Simulation summary

r2SCAN run on PdPt2Ga2 (R-3m) finished: shortest Pt–Ga distance = 2.53 Å, shortest Pd–Ga distance = 2.63 Å
r²SCAN+rVV10 shifted to the HSE06 gap run on rhombohedral barium lanthanum indium selenide (Ba₃LaInSe₆) (No. 167) finished: theoretical excess of the optical onset over the energy gap = 0.19 eV, direct-transition absorption onset at α = 10 × 10⁴ cm⁻¹ = 3.12 eV, direct optical absorption coefficient α at λ = 589 nm = 0.00 per μm, ideal PCE at 0.5 μm absorber thickness (direct transitions only) = 9.4 %
r²SCAN+rVV10 run on CaGa2Sb2 (R-3m) finished: volume-normalized absorption cross section of a small nanosphere in water (400–700 nm) = 6.9 μm²/μm³, volume-normalized absorption cross section of a small nanosphere in water (700–1350 nm) = 1.1 μm²/μm³
r²SCAN+rVV10 run on hexagonal barium silver arsenide (BaAgAs) (No. 187) finished: mean Bader charge on barium atoms = 1.33 e, mean Bader charge on silver atoms = -0.24 e, mean Bader charge on arsenic atoms = -1.09 e
r²SCAN+rVV10 run on orthorhombic barium strontium magnesium phosphide (BaSrMgP₂) (No. 36) finished: a-axis electron effective mass = 0.29 m_0, electron effective mass along the b axis = 0.89 m_0, electron effective mass me* along the c direction = 1.1 m_0
r2SCAN run on garnet-type In₂Sr₃Ge₃O₁₂ finished: shortest Ge–O distance = 1.77 Å, shortest In–O distance = 2.17 Å, shortest Sr–O distance = 2.52 Å
r2SCAN run on BaB4O7 (Pnma) finished: rate of change of the band gap with pressure = 28.0 meV/GPa, theoretical slope of Eg versus the natural logarithm of volume = -4.87 eV, theoretical slope of the minimum direct gap vs. ln(V/V0) = -5.02 eV, incompressibility K = 174 GPa
r2SCAN run on triclinic CuTeF₆ (No. 2) finished: electron effective mass me* at 16° from c = 0.83 m_0, electron mass 16° off the a-axis = 0.96 m_0